DFT results

| formula | space group | case | functional | remark | result |
|---|---|---|---|---|---|
| rhombohedral Ni2FePdO6 | R3, No. 146 | at a temperature of 600 K | r2SCAN+U | metallic, and in good metals electrons carry most of the heat; the lattice part leaves out scattering by electrons, so may be too high | κL 6.9 W/(m K); lattice contribution to thermal conductivity in the isotopically pure limit 6.9 W/(m K); κL at 100 nm grain size 5.0 W/(m K); phonon thermal diffusivity Dph 1.8 mm²/s; constant-volume volumetric heat capacity ρc_v 3.85 MJ/(m³ K); heat-capacity-weighted anharmonic phonon linewidth as a percentage of frequency 2.8 |
| BAsO3 | P21/c | at 300 K | r2SCAN+rVV10 | - | frequency ω at which the normalized cumulative κL reaches 50% 44 cm-1; frequency ω at which the normalized cumulative κL reaches 90% 278 cm-1 |